First-principles data

1. amorphous SiO$_2$ with 4.1 OH groups/nm², intact adsorbed iPrOH, at a coverage of 0.69/nm²: r²SCAN on r²SCAN+rVV10 geometries (remark: one small patch, and a learned potential made the glass; the surface is metastable, as it has a lower form) E$_{vac}$(with adsorbate) − E$_{vac}$(without adsorbate) -0.14 eV
2. bare α-Al2O3(0001), adsorbed product of the step HfCl4 → HfCl3* + Cl*, coverage 0.73 per nm²: r²SCAN on r²SCAN+rVV10 geometries (remark: the product may have lower forms) E$_{vac}$(with adsorbate) − E$_{vac}$(without adsorbate) 1.37 eV